{"compound": "alpha-AlF3", "space_group": "R-3c, #167", "system": "Bi dopant on an Al site", "method": "DD-RSH-CAM", "remark": "the carriers may be the host's own; a charge may not be stable; a further charge may be stable", "highest stable charge [e]": 2}
{"compound": "zinc-blende GaP", "space_group": "F-43m", "system": "Ag on Ga's site", "method": "r²SCAN with HSE06 band edges", "remark": "a further charge may be stable", "highest stable charge [e]": 0.00, "lowest stable charge [e]": -2}
{"compound": "inverse spinel SnZn2O4", "space_group": "P4_122", "system": "P_Sn", "method": "DD-RSH-CAM", "remark": "this method missed its lab check", "highest stable charge [e]": 1, "lowest stable charge [e]": 0.00}
{"compound": "Zn3MgSe4", "space_group": "P-43m", "system": "Ti_Zn, alloy with ordered site occupancies", "method": "HSE06", "remark": "this method missed its lab check", "highest stable charge [e]": 2, "lowest stable charge [e]": 0.00}
{"compound": "AlInP2", "space_group": "P-4m2", "system": "Ru_i", "method": "DD-RSH-CAM", "remark": "a lower state may be missing; a further charge may be stable; this method missed its lab check", "highest stable charge [e]": 2}
{"compound": "rhombohedral LaAlO3", "space_group": "R-3c", "system": "Ti on Al's site", "method": "HSE06", "remark": "this method missed its lab check", "highest stable charge [e]": 1}
{"compound": "zinc-blende ZnS", "space_group": "F-43m", "system": "B_i", "method": "HSE06", "remark": "a lower state may be missing; a further charge may be stable; this method missed its lab check", "highest stable charge [e]": 3, "lowest stable charge [e]": -1}
{"compound": "rhombohedral TiBaO3", "space_group": "R3m", "system": "Zn_Ti", "method": "r²SCAN with HSE06 band edges", "remark": "a further charge may be stable", "highest stable charge [e]": 0.00, "lowest stable charge [e]": -2}
{"compound": "Al4Sb3As", "space_group": "P-43m", "system": "Au_Al, alloy with ordered site occupancies", "method": "r²SCAN+rVV10 with HSE06 band edges", "remark": "a charge may not be stable", "highest stable charge [e]": 1}
{"compound": "GaSb-I", "system": "Fe_i", "method": "r²SCAN+rVV10 with HSE06 band edges", "remark": "a lower state may be missing; a further charge may be stable", "highest stable charge [e]": 1, "lowest stable charge [e]": 0.00}
{"compound": "Zn7MgSe8", "space_group": "F-43m", "system": "F_i, alloy with ordered site occupancies", "method": "HSE06", "remark": "a lower state may be missing; this method missed its lab check", "highest stable charge [e]": 1, "lowest stable charge [e]": -1}
{"compound": "cubic BAs", "space_group": "F-43m", "system": "Au_B", "method": "r²SCAN with HSE06 band edges", "highest stable charge [e]": 1}
{"compound": "Si2CN4", "space_group": "Aea2", "system": "Ir_Si", "method": "r²SCAN with HSE06 band edges", "remark": "a charge may not be stable; the carriers may be the host's own", "highest stable charge [e]": 2, "lowest stable charge [e]": -4}
{"compound": "beta-Ga2O3", "space_group": "C2/m", "system": "C_O, 4i Wyckoff site, 3 Ga neighbours, mean distance 1.87 Å", "method": "r²SCAN with HSE06 band edges", "highest stable charge [e]": 6}
{"compound": "Al3GaP4", "space_group": "P-43m", "system": "Si_i, alloy with ordered site occupancies", "method": "DD-RSH-CAM", "remark": "a lower state may be missing; the guest may have taken a host atom's site; a further charge may be stable; this method missed its lab check", "highest stable charge [e]": 4}
{"compound": "Al2MgO4 spinel", "space_group": "Fd-3m", "system": "Pt_Mg", "method": "r²SCAN with HSE06 band edges", "highest stable charge [e]": 3, "lowest stable charge [e]": -2}
{"compound": "ZrHfO4", "space_group": "P2_1", "system": "Ca_Hf, alloy with ordered site occupancies", "method": "DD-RSH-CAM", "remark": "a further charge may be stable", "highest stable charge [e]": 0.00, "lowest stable charge [e]": -2}
{"compound": "t-Te", "system": "Fe_i", "method": "r²SCAN+rVV10 with HSE06 band edges", "remark": "a lower state may be missing; a further charge may be stable; a charge may not be stable; this method missed its lab check", "highest stable charge [e]": 2}
{"compound": "Al7GaN8", "space_group": "Cm", "system": "K_Al, atomically ordered alloy, substitution at the 2a Wyckoff site, 4 neighbouring N atoms, average site–N distance 1.90 Å", "method": "DD-RSH-CAM", "remark": "a further charge may be stable", "highest stable charge [e]": 2}
{"compound": "Al3InAs4", "space_group": "P-43m", "system": "Sn_In, alloy with ordered site occupancies", "method": "DD-RSH-CAM", "remark": "this method missed its lab check", "highest stable charge [e]": 1}
{"compound": "InAl3P4", "space_group": "P-43m", "system": "Sn on In's site, an ordered alloy", "method": "r²SCAN with HSE06 band edges", "remark": "a further charge may be stable; this method missed its lab check", "highest stable charge [e]": 1, "lowest stable charge [e]": 0.00}
{"compound": "zinc-blende BN", "system": "Pt_B", "method": "r²SCAN with HSE06 band edges", "remark": "a charge may not be stable", "highest stable charge [e]": 3, "lowest stable charge [e]": -3}
{"compound": "monoclinic ZrO2", "space_group": "P2_1/c", "system": "Sc_Zr", "method": "HSE06", "remark": "a further charge may be stable; not checked against measurements", "highest stable charge [e]": 1, "lowest stable charge [e]": -1}
{"compound": "ZnMgSe2", "space_group": "P-4m2", "system": "Ti_i, alloy with ordered site occupancies", "method": "r²SCAN+rVV10 with HSE06 band edges", "remark": "a lower state may be missing; a charge may not be stable; a further charge may be stable", "highest stable charge [e]": 4}
{"compound": "LiNbO3-type TaLiO3", "system": "Ce_Ta", "method": "DD-RSH-CAM", "remark": "not checked against measurements", "highest stable charge [e]": 3, "lowest stable charge [e]": -2}
{"compound": "C-type Dy2O3", "system": "Cr_Dy, site 8a, first coordination shell 6 × O, average site–O distance 2.28 Å", "method": "r²SCAN with HSE06 band edges", "remark": "the carriers may be the host's own; a charge may not be stable; this method missed its lab check", "highest stable charge [e]": 3}
{"compound": "tausonite (TiSrO3)", "system": "Gd_Ti", "method": "r²SCAN with HSE06 band edges", "remark": "this method missed its lab check", "highest stable charge [e]": 1, "lowest stable charge [e]": -1}
{"compound": "yttrium aluminum garnet (Al5Y3O12)", "system": "Ag_Al, site 16a, first coordination shell 6 × O, average site–O distance 1.92 Å", "method": "r²SCAN with HSE06 band edges", "highest stable charge [e]": 2, "lowest stable charge [e]": -2}
{"compound": "TiZrPb2O6", "space_group": "R3m", "system": "Be_Ti", "method": "HSE06", "remark": "a further charge may be stable", "highest stable charge [e]": 0.00, "lowest stable charge [e]": -2}
{"compound": "luzonite Ga3AlAs4", "space_group": "P-43m", "system": "Li on Ga's site, an ordered alloy", "method": "DD-RSH-CAM", "highest stable charge [e]": 0.00, "lowest stable charge [e]": -2}
{"compound": "rhombohedral MoS2", "system": "Sc_Mo", "method": "r²SCAN+rVV10 with HSE06 band edges", "remark": "this method missed its lab check", "highest stable charge [e]": 0.00}
{"compound": "cubic Sc2O3", "system": "La_Sc, site 8a, first coordination shell 6 × O, average site–O distance 2.12 Å", "method": "r²SCAN with HSE06 band edges", "highest stable charge [e]": 2}